Simulation summary

amorphous SiO2 with 4.1×10¹⁴ OH/cm², reaction Mo(CO)6 → Mo(CO)5* + CO at a full inhibitor layer of HCOOH (bound by HCOOH + OH* → CHO2* + H2O; 4.1 per nm²), less one molecule per cell,, 1.45 nm² supercell, gas pressure 10 Pa by transition-state theory on HSE06-D3(BJ)//r2SCAN+rVV10 (remark: not checked against measurements; one patch of a glass that a learned potential made; the slab has a lower form; with estimated vibrations) -> log₁₀ of the net reaction rate per surface site (s⁻¹) at 150 °C, side reactions ignored -12.5, log₁₀ of the net reaction rate per surface site (s⁻¹) at 250 °C, side reactions ignored -10.0, log₁₀ of the net reaction rate per surface site (s⁻¹) at 350 °C, side reactions ignored -8.3